triclinic C₂₆H₈Cl₂F₁₄N₂O₄ (space group P1̄) was studied in r2SCAN+D3(BJ), where its volume per atom equals 11 Å3/atom. Within DFT (PBEsol), orthorhombic CNRbS (space group Pbcm) (at the lattice parameters of KCNS) is found to have a calculated minimum direct band gap of 3.901 eV. Within PET-OMat-S (machine-learned potential), rhombohedral Ga₇P₆Sb (space group R3m) is found to have a lowest optical phonon frequency at Γ (imaginary shown as negative) of 34.95 1/cm. Within LDA+SOC, UPd2Si2 (space group I4/mmm) (+2.4% biaxial strain in the (001) plane) is found to have a net spin moment of 0.0 μB/atom.